Calculated properties

Crystal & Space group & Case & Theory & Remark & Result \\
\hline
PhSH adsorbed on amorphous HfO2 with 6.7 OH per nm² & - & molecularly adsorbed at 0.84 per nm² & RPBE-D3//r2SCAN+rVV10 & not checked against measurements; one small patch, and a learned potential made the glass & E_slab+ads − E_slab − E_ads,free -0.98 eV \\
reaction Ru(dmbd)(CO)2* → Ru(dmbd)(CO)* + CO* on Ru(10-11) & - & dmbd: 2,3-dimethylbutadiene & rev-vdW-DF2 & this method puts whole depositions too far uphill & reaction energy relative to isolated adsorbed species, without coadsorbate interactions -0.43 eV \\
an antiparallel bilayer of PtSe2 in AbC CbA stacking & - & at +4% biaxial strain, sites lettered from the bottom, anions in capitals & r2SCAN+rVV10 & not checked against measurements & energy measured from that of the AbC AcB stacking sequence 142.36 meV per unit cell; interlayer gap Δz between the interfacial atomic planes 3.813 Å \\
orthorhombic BaSi (barium monosilicide) & Cmcm, no. 63 & r2SCAN cell and atomic positions, with b > a > c & HSE06 hybrid DFT & - & resistivity–mean free path product for transport along a, constant-λ approximation 116 ×10⁻¹⁶ Ω m²; ρ₀λ product along b (constant mean free path approximation) 169 ×10⁻¹⁶ Ω m²; resistivity–mean free path product for transport along c, constant-λ approximation 48.9 ×10⁻¹⁶ Ω m²; constant-mean-free-path ρλ (harmonic mean over the three principal axes) 85.8 ×10⁻¹⁶ Ω m² \\
clean W(110) surface & - & W atom (in Cl3W; bonded to 3 Cl, and to 3 W of the surface) of reacted WCl5 (split into Cl3W (on W) and 2 × Cl (on W)), surface coverage 0.88 nm⁻² & PBEsol ΔSCF on r2SCAN+rVV10 geometries & its lab check passed, but had no case like this; other products may be lower; less sure for a transition metal in a compound & W 4f7/2 core-level binding energy relative to EF (calibrated against one experimental peak) 31.41 eV; ΔEB(W 4f7/2) relative to the substrate line 0.02 eV \\
tetragonal W₂N (ditungsten nitride) & I4₁/amd, no. 141 & crystal structure from r2SCAN & LAK & the lattice has imaginary phonons at 295 K in one or more functionals & average Fermi velocity 5.63 ×10⁵ m/s \\
wurtzite GaN containing 16.7 at.% scandium relative to total cations & - & (0001) film, +1% biaxial strain, one Ga₄₀Sc₈N₄₈ SQS, lowest-barrier unconstrained switching path found, 48 f.u. & DFT (PBEsol) & not checked against measurements & barrier height for polarization switching 92.4 meV per formula unit \\
diamond cubic silicon & Fd3̄m, no. 227 & boron interstitial defect (Bᵢ), charge 0, spin 1/2, about Cs symmetry, nucleus: Si with 1 B at 2.02 Å and 3 Si at 2.35 to 2.38 Å, 2.02 Å from the atom with the most spin & r2SCAN on HSE06 geometries & this charge is never the stable one & net unpaired spin inside the atomic Voronoi polyhedron 0.008 electrons \\
interstitial H in amorphous In-Ga-Zn oxide (In:Ga:Zn = 4:1:1) & - & 174-atom sample no. 7, Fermi level at the conduction band minimum, against ½H2 & HSE06 hybrid DFT & a learned potential made the glass; not checked against measurements & formation energy E_f at the most favorable site for charge -1, with the -1 state restricted to the hydride 0.60 eV \\
gaseous RhCl4 & - & name: rhodium tetrachloride & ωB97M-V//ωB97X-D3(BJ) & - & ground state multiplicity M 2 \\
amorphous indium gallium zinc oxide with an atomic ratio of In:Ga:Zn = 3:1:2 & - & In atom (bonded to 5 O at 2.10 to 2.23 Å), pristine structure from quench run 2 & HSE06 on r2SCAN geometries & such values missed their lab check, which had only other elements; a learned potential made the glass & ¹¹⁵In nuclear quadrupole coupling constant (C_Q) -181 MHz \\
CH₃CH(CH₃)O* → CH₃CHCH₃* + O* on the Si-terminated C54-TiSi₂(111) surface & - & - & optB88-vdW//rev-vdW-DF2 & the same calculation in rev-vdW-DF2 missed its lab check & ETS − EIS, with the adsorbed reactant as initial state 0.97 eV \\